Within r2SCAN, Pd₅Ga₃ (space group Cmmm) is found to have an optical reflectivity R at 450 nm of 56 %, an optical reflectivity R at 550 nm of 58 %, an optical reflectivity R at 633 nm of 57 % and an optical reflectivity R at 650 nm of 57 %.

Within r2SCAN, Nb2VRu5 (space group Pbam) is found to have an optical reflectivity R at 450 nm of 63 %, an optical reflectivity R at 550 nm of 61 %, an optical reflectivity R at 633 nm of 60 % and an optical reflectivity R at 650 nm of 59 %.

Nb₂MnCo₉ (space group P4/mmm) was studied in r2SCAN, where its optical reflectivity R at 450 nm equals 63 %, its optical reflectivity R at 550 nm equals 62 %, its optical reflectivity R at 633 nm equals 62 % and its optical reflectivity R at 650 nm equals 62 %.

Sr₂PdAu₄Ga₃ (space group P-4m2) was studied in r2SCAN, where its optical reflectivity R at 450 nm equals 61 %, its optical reflectivity R at 550 nm equals 64 %, its optical reflectivity R at 633 nm equals 65 % and its optical reflectivity R at 650 nm equals 66 %.